Computed values

formula; case; functional; remark; coverage at saturation, defined by site exhaustion or by further molecules gaining over 0.7 eV less than the first [molecules per nm²]
amorphous SiO2 with 4.1 OH per nm²; inhibitor layer of pivalic acid (bound by tBuCOOH + OH* → C5H9O2* + H2O), 1.45 nm² cell; r2SCAN+rVV10; "this method missed its lab check on layers' densities and losses; one patch of a glass that a learned potential made; the slab has a lower form"; 2.8